{"formula": "O vacancy with added F near the HfO2/Si(001) interface", "case": "a-HfO2, 1.1 Å from interface 1 = upper Si(001) surface in contact with HfO2", "xc": "TASK", "remark": "one site in one model; one charge is only metastable; includes a wider rearrangement of the stack; the same calculation in HSE06 missed its lab check", "transition level above valence band of Si (+1/0) [eV]": 1.69}
{"formula": "O vacancy near the interface of ZrO2/SiO2 on Si(001)", "case": "interface 3, second contact of SiO2 with ZrO2, 1.7 Å into a-SiO2, site coordinated by 2 Si", "xc": "DFT (r2SCAN)", "remark": "one site in one model; a metastable level in HSE06; includes a wider rearrangement of the stack; not converged with the cell's size; the same calculation in HSE06 missed its lab check", "transition level above valence band of Si (+2/+1) [eV]": 0.75}
{"formula": "interstitial oxygen near the interfaces of a HfO2/SiO2 bilayer dielectric on Si(110)", "case": "in amorphous SiO2, 0.0 Å from interface 1 (SiO2 on the top Si(110) surface), bonded to 2 Si for q = +2 and 2 Si for q = 0", "xc": "TASK", "remark": "one site in one model; one charge is only metastable; its rebonding leaves an atom further out short of a bond; a charge may be bound only by the small cell; the same calculation in HSE06 missed its lab check", "transition level above valence band of Si (+2/0) [eV]": -0.99}
{"formula": "silicon monovacancy near the interface of Si3N4 with the (111) face of silicon", "case": "Δz = 3.7 Å into Si from interface 1, site with coordination 4 (all Si)", "xc": "HISS", "remark": "one site in one model; one charge is only metastable; the defect moves or rebonds away from this site; the same calculation in HSE06 missed its lab check", "transition level above valence band of Si (+2/0) [eV]": -0.13, "transition level above valence band of Si (+1/0) [eV]": -0.56, "transition level above valence band of Si (-1/-2) [eV]": 1.75}
{"formula": "silicon monovacancy near the interface of Si4O5N2 with the (001) face of silicon", "case": "Si side of interface 2, 0.6 Å in, 2×O + 2×Si bonding", "xc": "hybrid DFT (HSE06)", "remark": "one site in one model; a metastable level; a nearby site is lower; a lower state of another sort isn't counted; the defect moves or rebonds away from this site; includes a wider rearrangement of the stack; its rebonding leaves an atom further out short of a bond; this method missed its lab check", "transition level above valence band of Si (0/-1) [eV]": 1.10, "transition level below conduction band of Si (0/-1) [eV]": 0.02, "transition level above valence band of amorphous Si4O5N2 (0/-1) [eV]": 3.31, "transition level below conduction band of amorphous Si4O5N2 (0/-1) [eV]": 2.69, "transition level above valence band of Si (-1/-2) [eV]": 0.99, "transition level below conduction band of Si (-1/-2) [eV]": 0.13}
{"formula": "B_Si + H near the SiO2/Si(001) interface (model 2)", "case": "z = 2.8 Å into Si, with z = 0 at interface 1", "xc": "DFT (r2SCAN)", "remark": "one site in one model; the same calculation in HSE06 missed its lab check", "transition level above valence band of Si (0/-1) [eV]": 0.70}
{"formula": "silicon monovacancy near the interface of Al2O3 with the (001) face of silicon", "case": "3.0 Å into the Si from interface 2, the lower (001) face of Si against Al2O3, at a site bonded to 4 Si", "xc": "hybrid DFT (HSE06)", "remark": "one site in one model; one charge is only metastable; includes a wider rearrangement of the stack; not converged with the cell's size; an unsure charge correction; this method missed its lab check", "transition level above valence band of Si (-2/-4) [eV]": 1.18, "transition level below conduction band of Si (-2/-4) [eV]": -0.05, "transition level above valence band of amorphous Al2O3 (-2/-4) [eV]": 4.59, "transition level below conduction band of amorphous Al2O3 (-2/-4) [eV]": 0.84}
{"formula": "Si on Hf's site near the interface of Hf0.5Zr0.5O2/SiO2 on Si(001)", "case": "0.8 Å into the amorphous SiO2 from interface 2, the first interface of SiO2 with Hf0.5Zr0.5O2, at a site bonded to 5 O", "xc": "TASK", "remark": "one site in one model; one charge is only metastable; includes a wider rearrangement of the stack; not converged with the cell's size; the same calculation in HSE06 missed its lab check", "transition level above valence band of Si (0/-1) [eV]": 2.96, "transition level above valence band of Si (0/-2) [eV]": 1.95}
{"formula": "V_N + 2F defect close to the Si2N2O/Si(001) interface", "case": "z = 0.2 Å into Si, with z = 0 at interface 1", "xc": "TASK", "remark": "one site in one model; one charge is only metastable; includes a wider rearrangement of the stack; the same calculation in HSE06 missed its lab check", "transition level above valence band of Si (+1/0) [eV]": 1.07}